Calculated properties

formula; space group; system; functional; remark; result; lab value
RuCoCuAl3; Amm2; uniaxial strain ∥ [100]: +2.4%, transverse dimensions constant; PBE; -; "mean distance to the nearest neighbour 2.546 Å; shortest distance from Cu to its first shell of neighbours 2.578 Å; longest distance from Cu to its first shell of neighbours 3.079 Å"; -
Cs4AsF; R-3m; -; SevenNet-0 (machine-learned potential); doubtful: it relaxed to a cell whose proportions differ from the given one's by over 8%; lowest optical phonon at the zone centre (negative if imaginary) -119.1 cm⁻¹; -
6H-carborundum; P63mc; -; rev-vdW-DF2; -; "density 3.187 g/cm³; mean distance to the nearest neighbour 1.892 Å; lattice constant a 3.090 Å; lattice constant c 15.16 Å; shortest distance from Si to another atom 1.891 Å"; density = 3.2 g/cm³ (α (6H)), a = 3.081, c = 15.17 Å (6H, 298 K)
WVO4; Cmmm; -; PET-OMat-S (machine-learned potential); doubtful: it relaxed to a cell whose proportions differ from the given one's by over 8%; "shear modulus (Hill average) 81.79 GPa; Young's modulus (Hill average) 217.3 GPa; Poisson's ratio (Hill average) 0.328; longitudinal speed of sound in a polycrystal 6.663 km/s; transverse speed of sound in a polycrystal 3.368 km/s; elastic Debye temperature 498.5 K"; -
IrVO3; R3c; -; PBE; not the ground state; energy of formation -1.29 eV/atom; -
half-Heusler MgCuBi; F-43m; -; PBE; -; "elastic constant C44 35.54 GPa; Poisson's ratio (Hill average) 0.266; longitudinal speed of sound in a polycrystal 3.694 km/s; transverse speed of sound in a polycrystal 2.084 km/s; elastic Debye temperature 244.1 K"; -
KBiO2; R-3m; P = 5 GPa; r²SCAN+D3(BJ); doubtful; hole mass (harmonic mean over directions) 2.016 m_e; -
K3SbTe4; R3c; -2.4% uniaxial strain along [11-20], other dimensions held; PBE; -; mean electron mass 0.44 m_e; -
AlMn; Pm-3m; -; SCAN; "not the ground state; doubtful: it includes the strain energy of another functional's geometry"; energy of formation -0.11 eV/atom; AlMn (phase not stated): formation enthalpy = -43.4 kJ/mol
Ga2AlAs2Sb; P3m1; -; r2SCAN; -; "shear modulus (Hill average) 41.18 GPa; Young's modulus (Hill average) 102.2 GPa; elastic constant C11 127.6 GPa; elastic constant C12 38.62 GPa; elastic constant C13 30.56 GPa"; -
SnGe5N8; R-3m; under biaxial strain of -0.8% in the (11-20) plane; r2SCAN; doubtful; hole mass (harmonic mean over directions) 0.836 m_e; -
HfMoO5; Pm; -3% axial strain in the [100] direction; PBE; doubtful; mean electron mass 1.14 m_e; -